- Ge3Si2C (space group Imm2, #44), at 5 GPa: MACE-MPA-0 (machine-learned potential) (remark: doubtful: it relaxed to a cell whose proportions differ from the given one's by over 8%) volume per atom 17.0 Å³ per atom
- Fe3MnB4 (space group Pm, #6): PET-OMat-S (machine-learned potential) formation energy per atom -0.40 eV atom⁻¹